First-principles data

gaseous Pt(CO)3(py), name: tricarbonyl(pyridine)platinum; ωB97M-V//ωB97X-D3(BJ); C 2p character of the excess-electron orbital in the fragmented anion: 64 %; O 2p character of the excess-electron orbital in the fragmented anion: 24 %; portion of the attached electron's MO in the fragmented anion not spanned by the occupied free-atom shells: 13 %; root-mean-square (RMS) radius of the attached electron's orbital in the fragmented anion: 2.4 Å